Formula	Symmetry	Method	Remark	Energy ħω_pl of the lowest plasma resonance (highest-conductivity or mean polarisation) [eV]
NbHfB<sub>3</sub>	#63	r²SCAN+rVV10, for the best-conducting or the mean polarisation	-	22.65
Heusler AlPt<sub>2</sub>Sc	-	r²SCAN, for the best-conducting or the mean polarisation	above a zero of ε1 at 2.52 eV that is too damped to count	14.71
Al<sub>3</sub>BaGe	#107	r²SCAN, for the best-conducting or the mean polarisation	-	12.44
ScNi2Si2	I4/mmm	r²SCAN, for the best-conducting or the mean polarisation	above a zero of ε1 at 2.16 eV that is too damped to count	18.27